Simulation summary

compound & case & theory & remark & result \\
\hline
oxygen vacancy (V_O) in the vicinity of the SiO$_2$/Si(001) interface & 5.9 Å into the amorphous SiO2 from interface 1, total charge 0, reaction: Si-Si + HCl → Si-Cl + H-Si & r²SCAN+rVV10 & one path at one site in one model; may include a change elsewhere in the stack; not checked against measurements & E$_{TS}$ − E$_{IS}$ 1.95 eV; activation energy for the reverse reaction, E$_a$,r 1.52 eV; reaction energy (negative = exothermic) 0.43 eV \\
a Ge dangling bond (backed by two Si and one Ge) near the interface of SiO2 on relaxed Si0.75Ge0.25(001) & 1.4 Å into the Si0.75Ge0.25 from interface 1, total charge +1, reaction: Ge-H + H on an anion → bare Ge + H2 & HISS & one path at one site in one model; the reactants have a lower arrangement; the same calculation in HSE06 missed its lab check & E$_{TS}$ − E$_{IS}$ 0.22 eV; reaction energy (negative = exothermic) -0.15 eV \\